First-principles data

[r2SCAN+rVV10] CsLiYBr5 in C2/c, #15: average electron effective mass = 1.80 m_e
[DFT-r2SCAN] Y6PdAl in I4/mmm: shortest Y–Al bond length = 3.09 Å, shortest Y–Pd bond length = 3.09 Å, smallest yttrium–yttrium separation d_min = 3.57 Å
[DFT-r2SCAN] Pd4Au2Zn3 in C2/m, #12: avg. Bader charge (Pd) = -0.26 e, avg. Bader charge (Au) = -0.32 e, avg. Bader charge (Zn) = 0.56 e
[DFT-r2SCAN] VW2 in I4/mmm, #139: calculated Eg = 0.0 eV
[DFT-r2SCAN] BaAgAl3 in I4mm, #107: C11 = 106 GPa, C12 = 18.8 GPa, C13 = 44.8 GPa, C33 = 81.6 GPa, C44 = 44.7 GPa, C66 = 30.2 GPa
[DFT-r2SCAN] Y2Ag3SbSe6 in C2/m, #12: Se 4p orbital occupancy per atom = 4.8, VBM-referenced center of mass of the occupied Se 4p partial DOS = -3.01 eV
[r2SCAN+U] In2GaVO6 in R3, #146: bulk modulus K = 191 GPa
[DFT-r2SCAN] V2Zn2Ga in Cmcm, #63: avg. Bader charge (V) = 0.48 e, avg. Bader charge (Zn) = -0.14 e, avg. Bader charge (Ga) = -0.69 e
[DFT-HSE06] AgSc(SeO4)2 in R-3, #148: calculated Eg = 4.6 eV
[DFT-r2SCAN] Y2Ru3Cu in R-3m, #166: shear modulus G = 32.6 GPa, modulus of elasticity = 91.0 GPa, Poisson's coefficient ν = 0.40, density = 8.70 g/cc, B = 146 GPa, universal anisotropy factor AU = 2.4
[r2SCAN+rVV10] BaSn2P2 in P4_2mc, #105: electron effective mass for density of states calculations = 1.5 m_e, effective conduction band density of states (300 K) = 4.6e+19 per cm³, energy separation between the two lowest conduction bands = 0.21 eV, mh* = 0.71 m_e, hole DOS mass mdh = 2.4 m_e, hole effective density of states (Nv) at 300 K = 9.1e+19 per cm³
[DFT-r2SCAN] SrZn2Al3 in P6/mmm, #191: mean imaginary part of the interband dielectric function from 800 to 2500 nm = 38